Calculated properties

Task: estimate the r²SCAN molecular dynamics result for the recoil ejection of Hf from the surface of monoclinic-phase HfO2(-111) without adsorbates (kick along the outward normal to the Hf atom, which has 6 Hf-O bonds to the surface and lies 0.91 Å below the highest atom, 1.31 nm² cell at 0 K, one trajectory after a recoil of 17.38 eV, the departing fragment being the kicked atoms with any ligands that hung on them, less any that have broken away).
Answer: rise of the leaving fragment at t = 13.65 fs 0.58 Å, rise of the leaving fragment at t = 25.26 fs 1.02 Å, rise of the leaving fragment at t = 41.1 fs 1.55 Å, rise of the leaving fragment at t = 58.99 fs 2.06 Å, rise of the leaving fragment at t = 78.66 fs 2.51 Å and rise of the leaving fragment at t = 108.3 fs 3.04 Å